Calculated properties

InAl₃ (space group I4/mmm, No. 139), +2% biaxial strain in the (001) plane by PBEsol → DOS near EF (about ±0.2 eV) 0.418 states/eV per atom, Fermi-surface average of vF 13.37 10⁵ m/s
W3Ta4 (space group R-3m) by PBE → DOS near EF (about ±0.2 eV) 0.874 states/eV per atom
NbSSe, isolated sheet, +1.5% biaxial strain in its plane by WC+SOC → DOS near EF (about ±0.2 eV) 0.956 states/eV per atom
B2 CoHf (space group Pm-3m, No. 221) by r2SCAN (remark: doubtful) → DOS near EF (about ±0.2 eV) 0.392 states/eV per atom, spin polarisation near the Fermi level 64.49 %
Ga₄Se₃Te₃ (space group C2/m, No. 12) by PBE → DOS near EF (about ±0.2 eV) 0.306 states/eV per atom
ZnPbSSe (space group Pmm2, No. 25), on the lattice of PbCdSSe by PBEsol (remark: doubtful) → DOS near EF (about ±0.2 eV) 0.051 states/eV per atom
Ru₂Hf₄BN (space group P-3m1, No. 164) by r2SCAN → DOS near EF (about ±0.2 eV) 0.693 states/eV per atom
NbZrPb₂O₆ (space group P4/mmm, No. 123) by PBE+SOC → DOS near EF (about ±0.2 eV) 0.392 states/eV per atom
WNbSSe₃ (space group P3m1, No. 156), -0.5% biaxial strain in the (0001) plane by PBE+D3(BJ) → DOS near EF (about ±0.2 eV) 0.454 states/eV per atom
Ni₂Pd₂GeSi₃ (space group Pm, No. 6), +0.5% biaxial strain in the (001) plane by PBEsol → DOS near EF (about ±0.2 eV) 0.321 states/eV per atom, strain energy per atom 0.479 meV/atom, direction-averaged in-plane stress σip (positive for tension) 1.211 GPa
Sb₂O₃ (space group P4₂/mcm, No. 132), on the lattice of Y2O3 by r2SCAN (remark: doubtful) → DOS near EF (about ±0.2 eV) 0.080 states/eV per atom
WC-type HfN by PBEsol → DOS near EF (about ±0.2 eV) 0.746 states/eV per atom, Fermi-surface average of vF 3.497 10⁵ m/s, polycrystalline shear modulus in the Voigt-Reuss-Hill approximation 150.9 GPa, Hill-averaged Young's modulus 379.1 GPa, total energy with respect to the NaCl-type structure 405.8 meV/atom, isotropic Poisson ratio (VRH) 0.256 [measured: HfN (cubic, Fm-3m): shear modulus = 202 GPa, Poisson's ratio = 0.25; HfN (rock salt, Fm-3m): Young's modulus = 411 GPa]
FePdNi (space group Imm2), -3% uniaxial strain along [010] by WC → DOS near EF (about ±0.2 eV) 0.699 states/eV per atom, Fermi-surface average of vF 3.737 10⁵ m/s, spin polarisation near the Fermi level -54.91 %, maximum site-projected spin moment 2.886 μ_B
rock-salt TaC (space group Fm-3m, No. 225), +2.25% biaxial strain in the (110) plane by MS2 → DOS near EF (about ±0.2 eV) 0.314 states/eV per atom, Fermi-surface average of vF 9.511 10⁵ m/s
A15 V₃Ge (space group Pm-3n, No. 223), -4.5% biaxial strain in the (001) plane by rev-vdW-DF2 → DOS near EF (about ±0.2 eV) 0.895 states/eV per atom
Ni₂CoSi₆ (space group Immm, No. 71), +3% biaxial strain in the (001) plane by LDA → DOS near EF (about ±0.2 eV) 0.166 states/eV per atom, strain energy per atom 22.62 meV/atom, direction-averaged in-plane stress σip (positive for tension) 9.008 GPa
PbCdLa₂ (space group Amm2, No. 38) by PBEsol → DOS near EF (about ±0.2 eV) 1.374 states/eV per atom, Fermi-surface average of vF 1.859 10⁵ m/s
NiCo₂Si₆ (space group Immm, No. 71), at 10 GPa by PBE → DOS near EF (about ±0.2 eV) 0.205 states/eV per atom
Ta₂Zr (space group I4/mmm, No. 139) by LDA → DOS near EF (about ±0.2 eV) 1.321 states/eV per atom
In2GaAlSb4 (space group P3m1) by PBEsol (remark: doubtful) → DOS near EF (about ±0.2 eV) 0.024 states/eV per atom
HfSi₂ (space group P6₄22, No. 181) by PW91 → DOS near EF (about ±0.2 eV) 0.362 states/eV per atom
MoW₂ (space group Cmme, No. 67), +2.4% biaxial strain in the (001) plane by r2SCAN → DOS near EF (about ±0.2 eV) 0.450 states/eV per atom, strain energy per atom 28.46 meV/atom, direction-averaged in-plane stress σip (positive for tension) 11.63 GPa
Fe3CoNi2 (space group P4/mmm), +2% biaxial strain in the (001) plane by PBEsol → DOS near EF (about ±0.2 eV) 0.924 states/eV per atom, spin polarisation near the Fermi level -62.10 %, maximum site-projected spin moment 2.686 μ_B
MoTiSe₃Te (space group P3m1, No. 156) by r2SCAN+rVV10 → DOS near EF (about ±0.2 eV) 0.277 states/eV per atom